Computed values

PtCu2Au [P4/mmm] by DFT (r2SCAN) → plasma energy ħω_p 6.96 eV, rms electron group velocity at EF 9.07 ×10⁵ m/s, ρλ 9.41 ×10⁻¹⁶ Ω m², minimum plasma energy ħω_p 6.96 eV, maximum plasma energy ħω_p 6.97 eV, ρλ product along the best axis 8.90 ×10⁻¹⁶ Ω m²